Computed values

Formula, System, Functional, Remark, Transition level above valence band of amorphous La2O3 (+1/0) [eV]
near-interface oxygen vacancy in a-La2O3/a-SiO2, "4-coordinated site (all La) in amorphous La2O3, 1.8 Å away from interface 1", TASK, one site in one model; a metastable level in HSE06; the glass itself may hold the carrier; a nearby site is lower; a lower state of another sort isn't counted; the same calculation in HSE06 missed its lab check, 4.07